DFT (PBEsol) run on TiTa₃Al₂C₂ (space group P3m1, trigonal) finished: V/N = 14.0 Å3/atom
Tersoff (force field) run on 2H-SiC (space group P6₃mc, hexagonal), +1.6% biaxial strain parallel to (0001) finished: strain energy Es = 9.486 meV per atom, ⟨σ∥⟩ (tension positive) = 8.906 GPa
DFT (PBEsol) run on ordered Ga₀.₅Al₀.₅N (space group R3̄m, rhombohedral) finished: Hill shear modulus = 178.3 GPa, VRH Young's modulus = 431.6 GPa, C11 = 543.4 GPa, C12 = 123.1 GPa, C13 = 78.31 GPa
DFT (r2SCAN) run on Sr₅Pb₃ (space group I4/mmm, tetragonal) (remark: doubtful: the cell and its end members may not have kept one structure) finished: mixing energy relative to Sr and Pb in the Fm3̄m structure = -446.8 meV per atom